{"formula": "Cu5Ge(100) slab", "sg": "#65", "case": "3.6 Å thick layer", "xc": "PET-MAD-S 1.6 (machine-learned potential)", "surface formation energy [J m⁻²]": 1.49}
{"formula": "AgAl2Ti(100) slab", "sg": "#119", "case": "9.7 Å thick layer", "xc": "HSE12", "remark": "doubtful: it includes the strain energy of another functional's geometry", "surface formation energy [J m⁻²]": 1.71}
{"formula": "Cs2MgSnTe4(100) slab", "sg": "#121", "case": "4.5 Å thick layer", "xc": "PBEsol+D3(BJ)", "remark": "doubtful: it includes the strain energy of another functional's geometry", "surface formation energy [J m⁻²]": 0.38}
{"formula": "FeNiSi2Zr(100) slab", "sg": "#119", "case": "3.7 Å thick layer", "xc": "HSE06", "remark": "doubtful: it includes the strain energy of another functional's geometry", "surface formation energy [J m⁻²]": 2.40}
{"formula": "Ni3AgAl4", "sg": "R3m", "case": "(11-20) surface, 4.1 Å film", "xc": "SevenNet-0 (machine-learned potential)", "remark": "doubtful: the cells may differ in a second way, such as a distortion that only some of them made, so their differences needn't come from the stated change", "surface formation energy [J m⁻²]": 1.17}
{"formula": "Pt5Rh4Zn(110) slab", "sg": "#123", "case": "3.9 Å thick layer", "xc": "HSE06", "remark": "doubtful: it includes the strain energy of another functional's geometry", "surface formation energy [J m⁻²]": 2.22}
{"formula": "N3Y2Zr2(001) slab", "sg": "#12", "case": "5.5 Å thick layer", "xc": "r2SCAN+D3(BJ)-ATM+SOC", "remark": "doubtful: it includes the strain energy of another functional's geometry", "surface formation energy [J m⁻²]": 2.03}
{"formula": "β-niobium hemicarbide(11-20) slab", "case": "5.4 Å thick layer", "xc": "HISS", "remark": "doubtful: it includes the strain energy of another functional's geometry", "surface formation energy [J m⁻²]": 3.61}
{"formula": "B4Ti3(100) slab", "sg": "#71", "case": "7.6 Å thick layer", "xc": "PBEsol", "surface formation energy [J m⁻²]": 3.80}
{"formula": "Au3Pd(10-10) slab", "sg": "#194", "case": "9.8 Å thick layer", "xc": "EAM (force field)", "surface formation energy [J m⁻²]": 1.09}
{"formula": "MgCdO2", "sg": "Pmmn", "case": "(100) surface, 9.4 Å film", "xc": "HISS", "remark": "doubtful: it includes the strain energy of another functional's geometry", "surface formation energy [J m⁻²]": 1.78}
{"formula": "vanadium metal(001) slab", "sg": "#223", "case": "11.2 Å thick layer", "xc": "HSE06", "remark": "doubtful: it includes the strain energy of another functional's geometry", "surface formation energy [J m⁻²]": 2.95, "measured": "V (bcc, Im-3m): mean surface energy = 2.5 J/m²"}
{"formula": "Sb5Sc4Ti(001) slab", "sg": "#139", "case": "14.4 Å thick layer", "xc": "HSE06", "remark": "doubtful: it includes the strain energy of another functional's geometry", "surface formation energy [J m⁻²]": 0.54}
{"formula": "Au2InSn(11-20) slab", "sg": "#160", "case": "5.9 Å thick layer", "xc": "PBEsol", "surface formation energy [J m⁻²]": 0.66}
{"formula": "AgSe4Te(110) slab", "sg": "#13", "case": "4.0 Å thick layer", "xc": "r²SCAN", "remark": "doubtful: it includes the strain energy of another functional's geometry", "surface formation energy [J m⁻²]": 0.10}
{"formula": "Ca2Pd3Sc(101) slab", "sg": "#123", "case": "9.6 Å thick layer", "xc": "PBEsol", "surface formation energy [J m⁻²]": 1.31}
{"formula": "MnSc2Si2Ti(001) slab", "sg": "#115", "case": "21.1 Å thick layer", "xc": "PET-OMat-S (machine-learned potential)", "surface formation energy [J m⁻²]": 0.86}
{"formula": "BaO6Ru2(11-20) slab", "sg": "#162", "case": "7.9 Å thick layer", "xc": "PBEsol", "surface formation energy [J m⁻²]": 0.79}
{"formula": "AsIn3SSe2(100) slab", "sg": "#31", "case": "6.2 Å thick layer", "xc": "HSE06", "surface formation energy [J m⁻²]": 0.41}
{"formula": "α-cerium dicarbide(110) slab", "case": "10.5 Å thick layer", "xc": "MS1", "remark": "doubtful: it includes the strain energy of another functional's geometry", "surface formation energy [J m⁻²]": 0.70}
{"formula": "Se8Sn2Zr3(110) slab", "sg": "#12", "case": "6.7 Å thick layer", "xc": "PET-OMAD-S (machine-learned potential)", "surface formation energy [J m⁻²]": 0.39}
{"formula": "NPtZr3(110) slab", "sg": "#63", "case": "6.4 Å thick layer", "xc": "HSE06", "remark": "doubtful: it includes the strain energy of another functional's geometry", "surface formation energy [J m⁻²]": 2.08}
{"formula": "Ti2TaSi2", "sg": "P4/mbm", "case": "(101) surface, 9.0 Å film", "xc": "MS1", "remark": "doubtful: it includes the strain energy of another functional's geometry", "surface formation energy [J m⁻²]": 2.61}
{"formula": "CrW2(001) slab", "sg": "#139", "case": "13.7 Å thick layer", "xc": "SevenNet-0 (machine-learned potential)", "surface formation energy [J m⁻²]": 5.05}
{"formula": "Ag2AuPt(110) slab", "sg": "#25", "case": "6.9 Å thick layer", "xc": "r²SCAN", "surface formation energy [J m⁻²]": 1.07}
{"formula": "NbMoRuC", "sg": "P-6m2", "case": "(11-20) surface, 4.5 Å film", "xc": "PBEsol", "surface formation energy [J m⁻²]": 2.94}
{"formula": "CoNi2W(100) slab", "sg": "#139", "case": "3.5 Å thick layer", "xc": "vdW-DF2", "remark": "doubtful: it includes the strain energy of another functional's geometry", "surface formation energy [J m⁻²]": 2.40}
{"formula": "AlIn3Pd4(110) slab", "sg": "#123", "case": "6.6 Å thick layer", "xc": "HSE06", "remark": "doubtful: it includes the strain energy of another functional's geometry", "surface formation energy [J m⁻²]": 1.02}
{"formula": "half-Heusler RuSbV(110) slab", "case": "10.6 Å thick layer", "xc": "HSE06", "remark": "doubtful: it includes the strain energy of another functional's geometry", "surface formation energy [J m⁻²]": 1.90}
{"formula": "InPd3(311) slab", "sg": "#221", "case": "6.0 Å thick layer", "xc": "PET-OMat-S (machine-learned potential)", "surface formation energy [J m⁻²]": 1.28}
{"formula": "holmium vanadate(110) slab", "sg": "#141", "case": "5.0 Å thick layer", "xc": "PET-OMat-S+D3(BJ) (machine-learned potential)", "surface formation energy [J m⁻²]": 0.95}
{"formula": "CaCu2Si(10-10) slab", "sg": "#194", "case": "10.5 Å thick layer", "xc": "r2SCAN+rVV10", "surface formation energy [J m⁻²]": 1.66}